DFT results

- Lu₂Si₂O₇ (lutetium pyrosilicate) (Fd3̄m): r2SCAN+rVV10 directionally averaged hole effective mass (harmonic mean) 1.338 m_e
- CH₄ (methane) (C2/c), 8 GPa: GLLB-SC calculated direct band gap 12.53 eV
- WZnAl2 (I-4m2), at 10 GPa: DFT (r2SCAN) volumetric change -5.390 %
- GaAgZr₄ (I422): MACE-MPA-0 (machine-learned potential) C44 38.45 GPa, Hill-averaged Poisson ratio 0.383, longitudinal acoustic velocity (polycrystalline average) 4.030 km s⁻¹, transverse elastic wave velocity in the polycrystal 1.754 km s⁻¹, θ_D from the mean sound velocity 212.9 K
- Pt₅Ba (P6/mmm): WC density of electronic states g(E) within roughly 0.4 eV on either side of the Fermi level 0.705 states/eV per atom
- BiLi₂Rb₄Sb (Amm2): DFT (LDA) calculated bandgap energy 0.62 eV
- Tl₂SCl₄IBr (I4mm): DFT-PBEsol (remark: without LO-TO splitting) top zone-centre optical mode 330 cm-1
- Au₃RhHf₂ (P4mm), +1% axial strain in the [110] direction: DFT-PBEsol lowest optical-branch frequency at the BZ center (negative for an imaginary mode) 67.39 cm-1
- BaSrNi2Si2 (Imma): MACE-MPA-0 (machine-learned potential) (remark: doubtful: it relaxed to a cell whose proportions differ from the given one's by over 8%) G_VRH 11.90 GPa, Hill-averaged Young's modulus 29.92 GPa, highest Γ-point phonon frequency of the simulation cell 325.5 cm-1, ΔH_mix relative to BaNiSi (P4/nmm) and SrNiSi (P4/nmm) 11.92 meV atom⁻¹, Hill-averaged Poisson ratio 0.258, longitudinal acoustic velocity (polycrystalline average) 2.905 km s⁻¹
- Hg6STe5 (C222): DFT-PBEsol K_0 44 GPa
- MgGa2Te3Se (P1): MS1 V/N 31.2 Å^3/atom
- LuLaO2 (R-3m): DFT-PBEsol in-plane ρλ product 16.99 10⁻¹⁶ Ω m², out-of-plane (c-axis) ρλ product 52.27 10⁻¹⁶ Ω m², Hill-averaged Poisson ratio 0.213, longitudinal acoustic velocity (polycrystalline average) 5.219 km s⁻¹, transverse elastic wave velocity in the polycrystal 3.153 km s⁻¹, θ_D from the mean sound velocity 425.4 K
- ScCuSi₂O₆ (R32): DFT (r2SCAN) (remark: doubtful) directionally averaged hole effective mass (harmonic mean) 3.741 m_e
- CrCdInF6 (P312): PBEsol+SOC max. atomic spin moment m_s 2.802 μ_B, maximum magnitude of the site-projected orbital moment 0.038 μ_B
- LiTaPtZn (F-43m): DFT-PBEsol directionally averaged hole effective mass (harmonic mean) 0.306 m_e
- Pd2AgSb (Fm-3m): HISS lowest optical-branch frequency at the BZ center (negative for an imaginary mode) 112.0 cm-1
- W₂Pt₂TiHf (Imm2), same cell size and shape as HfTiNi₂W₂: optB86b-vdW density of electronic states g(E) within roughly 0.2 eV on either side of the Fermi level 0.918 states/eV per atom
- 10H-silicon carbide (P3m1), under biaxial strain of +1% in the (101̄0) plane, other dimensions fixed: DFT (r2SCAN) static ε_r 10.0; vs lab value: unstrained SiC (phase not stated, 6-layer polytype): static permittivity 9.7 (given for both 3C and 6H polytypes)
- GeSi₇ (Cm): DFT (LDA) lowest optical-branch frequency at the BZ center (negative for an imaginary mode) 95.40 cm-1
- PtTi₂ (I4/mmm): DFT-PBEsol orientationally averaged ρλ figure of merit 10.54 10⁻¹⁶ Ω m², in-plane ρλ product 9.260 10⁻¹⁶ Ω m², out-of-plane (c-axis) ρλ product 14.54 10⁻¹⁶ Ω m², Hill-averaged Poisson ratio 0.304, longitudinal acoustic velocity (polycrystalline average) 5.223 km s⁻¹, transverse elastic wave velocity in the polycrystal 2.772 km s⁻¹
- K2Tl3InI6 (C2): hybrid DFT (HSE06) (remark: doubtful) directionally averaged hole effective mass (harmonic mean) 0.731 m_e
- MnV₂Ta (Immm): MACE-MPA-0 (machine-learned potential) (remark: without LO-TO splitting) top zone-centre optical mode 269 cm-1
- Sr₄GeS₅ (I4): DFT-PBEsol directionally averaged hole effective mass (harmonic mean) 1.373 m_e, G_VRH 29.09 GPa, Hill-averaged Young's modulus 73.24 GPa, C11 111.1 GPa, C12 26.44 GPa
- Nb₂TaSi₂ (P4/mbm): PET-MAD-S 1.6 (machine-learned potential) V/N 15.8 Å^3/atom